r²SCAN run on intermetallic ZrTaNb2 (space group P4/mmm) finished: mean Bader basin volume V_Bader of Zr = 17.5 Å³, mean Bader basin volume V_Bader of Ta = 19.2 Å³, mean Bader basin volume V_Bader of Nb = 20.1 Å³
r²SCAN run on K2EuTa5O15 (space group Pbam) finished: mean Bader basin volume V_Bader of K = 18.6 Å³, mean Bader basin volume V_Bader of Eu = 14.7 Å³, mean Bader basin volume V_Bader of Ta = 9.0 Å³, mean Bader basin volume V_Bader of O = 14.1 Å³
r²SCAN run on intermetallic La12Cu5Sn (space group Immm) finished: mean Bader basin volume V_Bader of La = 30.3 Å³, mean Bader basin volume V_Bader of Cu = 25.7 Å³, mean Bader basin volume V_Bader of Sn = 46.1 Å³
r²SCAN+U run on CsU2(PO4)3 (space group P21/c) finished: mean Bader basin volume V_Bader of Cs = 37.2 Å³, mean Bader basin volume V_Bader of U = 17.5 Å³, mean Bader basin volume V_Bader of P = 2.8 Å³, mean Bader basin volume V_Bader of O = 17.4 Å³
r²SCAN run on PuBe13 (space group Fm-3c) finished: mean Bader basin volume V_Bader of Pu = 19.9 Å³, mean Bader basin volume V_Bader of Be = 8.8 Å³
r²SCAN+rVV10 run on copper aluminum telluride (CuAl5Te8) (space group F-43m) finished: mean Bader basin volume V_Bader of Cu = 17.3 Å³, mean Bader basin volume V_Bader of Al = 7.8 Å³, mean Bader basin volume V_Bader of Te = 40.0 Å³
r²SCAN run on intermetallic PtAuZn2 (space group Pmm2) finished: mean Bader basin volume V_Bader of Pt = 19.3 Å³, mean Bader basin volume V_Bader of Au = 18.7 Å³, mean Bader basin volume V_Bader of Zn = 10.7 Å³
r²SCAN+rVV10 run on C6H7BrN2O3Pb (space group P21/c) finished: mean Bader basin volume V_Bader of Pb = 23.7 Å³, mean Bader basin volume V_Bader of C = 8.5 Å³, mean Bader basin volume V_Bader of O = 18.1 Å³, mean Bader basin volume V_Bader of N = 14.2 Å³, mean Bader basin volume V_Bader of H = 5.1 Å³, mean Bader basin volume V_Bader of Br = 39.0 Å³
r²SCAN+rVV10 run on MgHgTe2 (space group I-42d) finished: mean Bader basin volume V_Bader of Mg = 7.6 Å³, mean Bader basin volume V_Bader of Hg = 29.7 Å³, mean Bader basin volume V_Bader of Te = 49.4 Å³
r²SCAN+rVV10 run on BaCeAuSe3 (space group Cmcm) finished: mean Bader basin volume V_Bader of Ba = 26.9 Å³, mean Bader basin volume V_Bader of Ce = 20.5 Å³, mean Bader basin volume V_Bader of Au = 24.1 Å³, mean Bader basin volume V_Bader of Se = 31.8 Å³
r²SCAN+rVV10 run on K2CaCl6 (space group C2/m) finished: mean Bader basin volume V_Bader of K = 21.6 Å³, mean Bader basin volume V_Bader of Ca = 13.7 Å³, mean Bader basin volume V_Bader of Cl = 33.1 Å³
r²SCAN+rVV10 run on rubidium hafnium bromide (RbHf2Br9) (space group P2/c) finished: mean Bader basin volume V_Bader of Rb = 30.5 Å³, mean Bader basin volume V_Bader of Hf = 12.6 Å³, mean Bader basin volume V_Bader of Br = 36.9 Å³